DFT results

PET-MAD-S 1.6 (machine-learned potential) predicts that Sc2AuGa3 [P3m1] (remark: without LO-TO splitting) has a highest phonon wavenumber at q = 0 (without LO–TO splitting) of 241 cm^-1.
r2SCAN meta-GGA predicts that MgP4 (magnesium phosphide) [No. 14] (remark: without LO-TO splitting) has a highest phonon wavenumber at q = 0 (without LO–TO splitting) of 491 cm^-1.
DFT (PBEsol) gives Al3GaO4 [P1] (+2.4% uniaxial strain along [001]) (remark: without LO-TO splitting) a highest phonon wavenumber at q = 0 (without LO–TO splitting) of 715 cm^-1.
rev-vdW-DF2 gives Ca2BiSb2 (calcium bismuth antimonide) [No. 71] (+2.4% biaxial strain in the (100) plane) (remark: without LO-TO splitting) a highest phonon wavenumber at q = 0 (without LO–TO splitting) of 171 cm^-1.
DFT (PBEsol) predicts that GeSSe [Cc] (remark: without LO-TO splitting) has a highest phonon wavenumber at q = 0 (without LO–TO splitting) of 376 cm^-1.
EAM (force field) predicts that ZrNiAl intermetallic [No. 194] (remark: without LO-TO splitting) has a highest phonon wavenumber at q = 0 (without LO–TO splitting) of 315 cm^-1.
r2SCAN meta-GGA predicts that Sn2Si2CGe3 [No. 38] (remark: without LO-TO splitting) has a highest phonon wavenumber at q = 0 (without LO–TO splitting) of 525 cm^-1.
HSE06 hybrid DFT predicts that SrCa2SSe2 [No. 71] (-1.2% biaxial strain in the (001) plane) (remark: without LO-TO splitting) has a highest phonon wavenumber at q = 0 (without LO–TO splitting) of 235 cm^-1.
DFT (PBEsol) predicts that CaCoGeSi2 [No. 107] (remark: without LO-TO splitting) has a highest phonon wavenumber at q = 0 (without LO–TO splitting) of 406 cm^-1.
HSE06 hybrid DFT gives CoAl3 [P63/mmc] (remark: without LO-TO splitting) a highest phonon wavenumber at q = 0 (without LO–TO splitting) of 409 cm^-1.
r2SCAN meta-GGA predicts that Mg2CdP2 [P3m1] (remark: without LO-TO splitting) has a highest phonon wavenumber at q = 0 (without LO–TO splitting) of 318 cm^-1.
r2SCAN meta-GGA gives Pb2TiSe2S2 [No. 42] (on the lattice of Cd2TiSe2S2) (remark: without LO-TO splitting) a highest phonon wavenumber at q = 0 (without LO–TO splitting) of 404 cm^-1.
DFT (PBEsol) gives half-Heusler LiAlSn [No. 216] (remark: without LO-TO splitting) a highest phonon wavenumber at q = 0 (without LO–TO splitting) of 281 cm^-1.
EAM (force field) predicts that PtAg3 intermetallic [No. 194] (remark: without LO-TO splitting) has a highest phonon wavenumber at q = 0 (without LO–TO splitting) of 199 cm^-1.
PET-OMat-S (machine-learned potential) predicts that Co2HfSi2 (cobalt hafnium silicide) [No. 139] (+2% biaxial strain in the (110) plane) (remark: without LO-TO splitting) has a highest phonon wavenumber at q = 0 (without LO–TO splitting) of 478 cm^-1.
SevenNet-l3i5 (machine-learned potential) predicts that Mg2CdN2 (magnesium cadmium nitride) [No. 12] (remark: without LO-TO splitting) has a highest phonon wavenumber at q = 0 (without LO–TO splitting) of 589 cm^-1.
r2SCAN+rVV10 gives ZrSnPtS6 (zirconium tin platinum sulfide) [No. 156] (remark: without LO-TO splitting) a highest phonon wavenumber at q = 0 (without LO–TO splitting) of 367 cm^-1.
r2SCAN meta-GGA predicts that VSi2 (vanadium silicide) [No. 70] (on the lattice of TiSi2) (remark: without LO-TO splitting) has a highest phonon wavenumber at q = 0 (without LO–TO splitting) of 402 cm^-1.
PET-OMat-S (machine-learned potential) gives Ca4Ni intermetallic [No. 221] (remark: without LO-TO splitting) a highest phonon wavenumber at q = 0 (without LO–TO splitting) of 213 cm^-1.
r2SCAN+rVV10 gives SnWSe2Te2 [P3m1] (remark: without LO-TO splitting) a highest phonon wavenumber at q = 0 (without LO–TO splitting) of 268 cm^-1.
PET-OMat-S (machine-learned potential) gives HfMoSn2S8 (hafnium molybdenum tin sulfide) [No. 12] (+0.75% biaxial strain in the (010) plane) (remark: without LO-TO splitting) a highest phonon wavenumber at q = 0 (without LO–TO splitting) of 321 cm^-1.
SevenNet-0 (machine-learned potential) predicts that CaAg2GeS4 [I222] (remark: without LO-TO splitting) has a highest phonon wavenumber at q = 0 (without LO–TO splitting) of 349 cm^-1.
DFT (PBEsol) gives Sr2Mg2HfScAu4 [C222] (remark: without LO-TO splitting) a highest phonon wavenumber at q = 0 (without LO–TO splitting) of 278 cm^-1.
r2SCAN+D4 predicts that CdIn2SiO6 [No. 146] (+2.25% biaxial strain in the (0001) plane) (remark: without LO-TO splitting) has a highest phonon wavenumber at q = 0 (without LO–TO splitting) of 679 cm^-1.
PET-OMat-S (machine-learned potential) predicts that Ru5Ni intermetallic [No. 187] (+2.4% uniaxial strain along [1-100]) (remark: without LO-TO splitting) has a highest phonon wavenumber at q = 0 (without LO–TO splitting) of 261 cm^-1.
PET-MAD-S 1.6 (machine-learned potential) predicts that Ru2Al3 intermetallic [No. 139] (remark: without LO-TO splitting) has a highest phonon wavenumber at q = 0 (without LO–TO splitting) of 409 cm^-1.
DFT (PBEsol) predicts that Tl4SiGe3P4 [No. 8] (remark: without LO-TO splitting) has a highest phonon wavenumber at q = 0 (without LO–TO splitting) of 356 cm^-1.
DFT (PBEsol) predicts that TiCu3 intermetallic [No. 221] (remark: without LO-TO splitting) has a highest phonon wavenumber at q = 0 (without LO–TO splitting) of 238 cm^-1.
DFT (PBEsol) gives Cd2Sn2AsSb3 [No. 5] (+3% uniaxial strain along [100]) (remark: without LO-TO splitting) a highest phonon wavenumber at q = 0 (without LO–TO splitting) of 198 cm^-1.
PET-OMat-S (machine-learned potential) predicts that Al6N5As [No. 157] (remark: without LO-TO splitting) has a highest phonon wavenumber at q = 0 (without LO–TO splitting) of 694 cm^-1.
PET-OMat-S (machine-learned potential) gives Ni2GeO4 [Fd-3m] (remark: without LO-TO splitting) a highest phonon wavenumber at q = 0 (without LO–TO splitting) of 703 cm^-1.
r2SCAN meta-GGA predicts that RbKZnSn intermetallic [No. 11] (+2.4% biaxial strain in the (001) plane) (remark: without LO-TO splitting) has a highest phonon wavenumber at q = 0 (without LO–TO splitting) of 236 cm^-1.